Simulation summary

Zn₄SnPbTe₈ (Amm2) by LDA (remark: doubtful: it includes the strain energy of another functional's geometry) => enthalpy of mixing ΔH_mix from the I4̄2m end members Zn₂PbTe₄ and Zn₂SnTe₄ 3.566 meV atom⁻¹